Simulation summary

rhombohedral ScY₂Ga₂N₅ [R3m, rhombohedral], on the lattice of ScIn2Ga2N5 by MACE-MPA-0 (machine-learned potential) (remark: without LO-TO splitting) => highest Γ-point phonon frequency 676 cm^-1
Cd2Sc3InO8 [R-3m] by v2-sregTM (remark: doubtful) => orientationally averaged effective hole mass (harmonic average) 1.675 m0
cubic TlZnF₃ [Pm3̄m, cubic] by GGA-PBEsol => enthalpy of formation -2.07 eV/atom
orthorhombic InAlBSb₃ [Pmn2₁, orthorhombic] by SCAN (remark: doubtful: it includes the strain energy of another functional's geometry) => enthalpy of formation 0.14 eV/atom